Computed values

Crystal, Symmetry, System, Method, Remark, Result
"hydroxylated α-cristobalite SiO2(101) (single silanols, 4.9 OH/nm²)", -, "loss peak (mostly the O-H stretch of OH bonded to Si) in the infrared difference spectrum (after less before, reacting groups only, field normal to the surface, 20 cm-1 line width) of the step O-H* + SiMe3Cl → O-SiMe2Cl* + CH4, 1.6 nm² cell", r2SCAN+rVV10, not checked against measurements; the product may have lower forms, "infrared intensity lost (per cell, as that of one line of the same height) 1.8 km/mol"
indium gallium zinc oxide, "P2/m, No. 10", "point defect Zn_i, with its cations ordered, in its lowest form at each charge", HSE06, the same atoms are lower as another defect; not checked against measurements, "lowest principal value of the elastic dipole (positive if it expands the crystal) (charge +2, Fermi level at the valence band top) 7.8 eV; middle principal value of the elastic dipole (positive if it expands the crystal) (charge +2, Fermi level at the valence band top) 14.8 eV; highest principal value of the elastic dipole (positive if it expands the crystal) (charge +2, Fermi level at the valence band top) 32.6 eV"